Simulation summary

When Ca2Ni6As5 in I4/mmm, #139 is calculated with phonons alone in r2SCAN, at 300 K, the electron mean free path λ at 300 K (r2SCAN, with any SOC correction) is 3.5 nm and the r2SCAN electron-phonon resistivity at 300 K, SOC-corrected where applicable is 41.17 micro-ohm cm. When Zr6P2O in C2/m, #12 is calculated with phonons alone in r2SCAN, at 300 K, the electron mean free path λ at 300 K (r2SCAN, with any SOC correction) is 3.9 nm and the ρph(300 K) is 60.33 micro-ohm cm. When Ti4Al2ON in P-3m1, #164 is calculated with phonons alone in r2SCAN, at 300 K, the electron mean free path λ at 300 K (r2SCAN, with any SOC correction) is 4.1 nm and the ρph(300 K) is 46.35 micro-ohm cm. We ran the Boltzmann equation for a metal (on r2SCAN's electron-phonon coupling, with PBEsol's spin-orbit correction) on Sc3As2Te in I4/mmm and found that its electron mean free path λ at 300 K (r2SCAN, with any SOC correction) is 9.9 nm, its r2SCAN electron-phonon resistivity at 300 K, SOC-corrected where applicable is 21.62 micro-ohm cm, its electrical resistivity of a square nanowire 8 nm wide at 300 K (r2SCAN, with any SOC correction) is 39.5 micro-ohm cm, its electron Drude lifetime τD at T = 300 K from r2SCAN, with spin–orbit correction if any is 14.9 fs, its r2SCAN electrical resistivity anisotropy ratio (max/min, including any SOC correction) is 1.09 and its lowest principal value of ρe-ph at 300 K from r2SCAN with any correction for spin-orbit interaction is 21.03 micro-ohm cm. When Tb4GaS3 in Pm-3m, #221 is calculated with phonons alone in r2SCAN, at 300 K, the electron mean free path λ at 300 K (r2SCAN, with any SOC correction) is 19.0 nm and the r2SCAN electron-phonon resistivity at 300 K, SOC-corrected where applicable is 19.49 micro-ohm cm. We ran phonons alone in r2SCAN, at 300 K on SmCu4P2 in P4_2/mnm, #136 and found that its electron mean free path λ at 300 K (r2SCAN, with any SOC correction) is 10.3 nm and its ρph(300 K) is 19.99 micro-ohm cm. When ScTcAl in Imma, #74 is calculated with phonons alone in r2SCAN, at 300 K, the electron mean free path λ at 300 K (r2SCAN, with any SOC correction) is 4.7 nm and the ρph(300 K) is 24.93 micro-ohm cm. We ran phonons alone in r2SCAN, at 300 K on Ti6O2N in P-31m and found that its electron mean free path λ at 300 K (r2SCAN, with any SOC correction) is 2.0 nm and its ρph(300 K) is 88.02 micro-ohm cm. When Hf2Al4C5 in R-3m is calculated with the Boltzmann equation for a metal (on r2SCAN's electron-phonon coupling, with PBEsol's spin-orbit correction), the electron mean free path λ at 300 K (r2SCAN, with any SOC correction) is 7.8 nm, the ρph(300 K) is 56.05 micro-ohm cm, the electrical resistivity of a square nanowire 8 nm wide at 300 K (r2SCAN, with any SOC correction) is 68.7 micro-ohm cm, the electron Drude lifetime τD at T = 300 K from r2SCAN, with spin–orbit correction if any is 16.4 fs, the r2SCAN electrical resistivity anisotropy ratio (max/min, including any SOC correction) is 5.05 and the lowest principal value of ρe-ph at 300 K from r2SCAN with any correction for spin-orbit interaction is 41.06 micro-ohm cm. We ran the Boltzmann equation for a metal (on r2SCAN's electron-phonon coupling, with PBEsol's spin-orbit correction) on Hf2ZrGe2 in P4/mbm and found that its electron mean free path λ at 300 K (r2SCAN, with any SOC correction) is 4.0 nm, its ρph(300 K) is 42.06 micro-ohm cm, its electrical resistivity of a square nanowire 8 nm wide at 300 K (r2SCAN, with any SOC correction) is 46.9 micro-ohm cm, its electron Drude lifetime τD at T = 300 K from r2SCAN, with spin–orbit correction if any is 9.8 fs, its r2SCAN electrical resistivity anisotropy ratio (max/min, including any SOC correction) is 1.29 and its lowest principal value of ρe-ph at 300 K from r2SCAN with any correction for spin-orbit interaction is 35.72 micro-ohm cm. We ran the Boltzmann equation for a metal (on r2SCAN's electron-phonon coupling, with PBEsol's spin-orbit correction) on Th3Pt in Cmcm, #63 and found that its electron mean free path λ at 300 K (r2SCAN, with any SOC correction) is 3.2 nm, its ρph(300 K) is 57.63 micro-ohm cm, its electrical resistivity of a square nanowire 8 nm wide at 300 K (r2SCAN, with any SOC correction) is 54.5 micro-ohm cm, its electron Drude lifetime τD at T = 300 K from r2SCAN, with spin–orbit correction if any is 8.1 fs, its r2SCAN electrical resistivity anisotropy ratio (max/min, including any SOC correction) is 1.79 and its lowest principal value of ρe-ph at 300 K from r2SCAN with any correction for spin-orbit interaction is 42.88 micro-ohm cm. When KIr2Sb2 in I4/mmm, #139 is calculated with the Boltzmann equation for a metal (on r2SCAN's electron-phonon coupling, with PBEsol's spin-orbit correction), the electron mean free path λ at 300 K (r2SCAN, with any SOC correction) is 6.9 nm, the r2SCAN electron-phonon resistivity at 300 K, SOC-corrected where applicable is 45.12 micro-ohm cm, the electrical resistivity of a square nanowire 8 nm wide at 300 K (r2SCAN, with any SOC correction) is 61.9 micro-ohm cm, the electron Drude lifetime τD at T = 300 K from r2SCAN, with spin–orbit correction if any is 11.2 fs, the maximum-to-minimum directional resistivity ratio is 3.95 and the intrinsic (phonon-limited) resistivity along the easy transport direction at 300 K is 33.89 micro-ohm cm.